First-principles data

We ran HSE06 on r2SCAN geometries on a Ga atom (neighbours O at 1.86, 1.88 and 1.88 Å; H at 1.71 Å; nearest metal Ga at 2.74 Å; 1.57 Å from the defect) at an O vacancy holding one H (charge 0; as H on metal; the missing O was bonded to 3 Ga; nearest metals Ga at 1.6 Å, Ga at 1.8 Å, Ga at 2.0 Å, Ga at 3.5 Å and Ga at 3.5 Å) in amorphous gallium zinc oxide with an atomic Ga:Zn ratio of 5:1 (remark: not checked against measurements; a learned potential made the glass; the structure isn't a minimum in HSE06; this method's Ga and In couplings were 30 to 70% too small in two measured radicals; the isotropic part lacks core polarization; this form is never the stable one in HSE06) and found that its Ga-69 isotropic HFCC is 346 MHz, its ⁶⁹Ga principal hyperfine coupling (smallest in magnitude) is 309 MHz, its intermediate-magnitude ⁶⁹Ga A-tensor principal component is 310 MHz and its ⁶⁹Ga hyperfine tensor eigenvalue of greatest magnitude is 420 MHz. We ran HSE06 on r2SCAN geometries on a Ga atom (neighbours O at 1.88, 1.89, 1.90 and 2.04 Å; nearest metal Zn at 3.01 Å; 1.94 Å from the defect) at an O vacancy (charge +1; the missing O was bonded to 1 In, 2 Ga and 1 Zn; nearest metals Ga at 1.8 Å, Ga at 1.9 Å, In at 2.7 Å, Zn at 2.9 Å and Zn at 3.7 Å) in low-density non-crystalline InGaZnO4 (mass density 5.24 g/cm³) (remark: not checked against measurements; a learned potential made the glass; this method's Ga and In couplings were 30 to 70% too small in two measured radicals; the isotropic part lacks core polarization; this form is never the stable one in HSE06) and found that its Ga-69 isotropic HFCC is 197 MHz, its ⁶⁹Ga principal hyperfine coupling (smallest in magnitude) is 177 MHz, its intermediate-magnitude ⁶⁹Ga A-tensor principal component is 179 MHz and its ⁶⁹Ga hyperfine tensor eigenvalue of greatest magnitude is 234 MHz. When a Ga atom (neighbours O at 1.85, 1.86, 1.89 and 1.89 Å; nearest metal Ga at 2.95 Å; 2.96 Å from the defect) at interstitial H (charge 0; as H on metal; nearest metals Ga at 1.8 Å, Ga at 1.9 Å, Ga at 2.4 Å, Ga at 2.9 Å and Ga at 3.0 Å) in amorphous Ga2O3 is calculated with r²SCAN (remark: a learned potential made the glass; the structure isn't a minimum in HSE06; this method's Ga and In couplings were 30 to 70% too small in two measured radicals; the isotropic part lacks core polarization; this form is never the stable one in HSE06), the Ga-69 isotropic HFCC is 38.6 MHz, the ⁶⁹Ga principal hyperfine coupling (smallest in magnitude) is 34.4 MHz, the intermediate-magnitude ⁶⁹Ga A-tensor principal component is 34.6 MHz and the ⁶⁹Ga hyperfine tensor eigenvalue of greatest magnitude is 46.7 MHz.